Calculated properties

* ordered Hf0.5Zr0.5O2 in P-1, tungsten-for-zirconium substitution, atomically ordered alloy: r²SCAN r_min(W–O), charge state q = +2 1.87 Å, magnitude of the W displacement from its lattice site for defect charge +2 0.03 Å, r_min(W–O), charge state q = -1 2.04 Å, magnitude of the W displacement from its lattice site for defect charge -1 0.10 Å